formula  space group  system  method  remark  result
gas-phase dissociative electron attachment e⁻ + SbMe2(iPr) → SbMe2 + iPr⁻  -  -  r2SCAN-D4//ωB97X-D3(BJ)  not checked against measurements  reaction threshold energy from thermochemistry at 0 K 2.40 eV
InGaZnO4 in a low-density amorphous state at 4.75 g/cm³  -  O atom (bonded to 1 Ga and 2 Zn; to 2 Ga and 2 Zn without the defect; 2.74 Å from the defect) at an O vacancy holding two H (charge +2; as one H on metal and a hydroxyl; the missing O was bonded to 1 In, 1 Ga and 1 Zn; nearest metals Ga at 1.8 Å, In at 2.1 Å, Zn at 2.6 Å, Ga at 3.1 Å and Zn at 3.8 Å)  DFT (r2SCAN)  such values missed their lab check; a learned potential made the glass  ¹⁷O quadrupole coupling constant (C_Q) 3.95 MHz; asymmetry parameter of the nuclear quadrupole interaction 0.17
C in place of one Ru atom 2.1 Å below the Ru(0001) surface  -  C relaxes off the site  RPBE on rescaled rev-vdW-DF2 geometries  the same calculation in rev-vdW-DF2 missed its lab check on pure metals  ΔE_sub for C replacing Ru, with μ(C) = E(CH4, gas) − 2 E(H2, gas) and μ(Ru) = E(solid Ru) per atom 4.22 eV; segregation energy ΔE_seg referenced to a like site 4.2 Å beneath the surface (negative values favour this site) -0.42 eV
Zn(C2H5)(acac) adsorbed on Mo(110)  -  acac: acetylacetonate  RPBE//rev-vdW-DF2  the same calculation in rev-vdW-DF2 missed its lab check on binding energies; some starts fell apart, so it may be short-lived  Gibbs adsorption energy within the harmonic approximation at 200 °C and 10 Pa 0.30 eV; Gibbs adsorption energy within the harmonic approximation at 300 °C and 10 Pa 0.62 eV; Gibbs adsorption energy within the harmonic approximation at 400 °C and 10 Pa 0.94 eV
H_i in a-In-Ga-Zn-O (In:Ga:Zn = 2:1:2)  -  q = +1, hydroxyl, r(O–Ga) = 1.83 Å, r(O–In) = 2.17 Å, r(H···O) = 1.49 Å for the next-nearest O  DFT (r2SCAN)  a learned potential made the glass; this method's wavenumbers just missed their lab check  O-H stretching mode frequency (harmonic) 2331 cm^-1; O–H distance 1.039 Å; Bader charge of H 0.65 e
Zr2Si  I4/mcm, tetragonal  stoichiometric compound  RPBE + transition-state theory with r2SCAN vibrations  the same calculation in r2SCAN missed its lab check on diffusion in compounds; a lower path may exist  Ea of Zr net-transport diffusivity (not tracer) at 300 °C, ∥ c 5.07 eV; log₁₀(Dc / cm² s⁻¹) for net Zr transport at 100 °C (non-tracer) -68.8; log₁₀(Dc / cm² s⁻¹) for net Zr transport at 300 °C (non-tracer) -44.8; log₁₀(Dc / cm² s⁻¹) for net Zr transport at 400 °C (non-tracer) -38.2
atomic O adsorbed on Co/Si-terminated CoSi(100) precovered with 15.4 Si per nm²  -  1.17 nm² cell  rev-vdW-DF2  this method missed its lab check on clean surfaces  energy of formation from H2O(g) and H2(g) -1.41 eV; change in E_ads with respect to the pristine surface (positive = less strongly bound) -0.96 eV
initially clean bixbyite In2O3(111) after adsorption of 1.7 HCl/nm²  -  periodic surface cell, 1.78 nm² in area  HSE06//r2SCAN+rVV10  -  vacuum potential energy step change from the unmodified surface, relative to the deep-slab potential -0.01 eV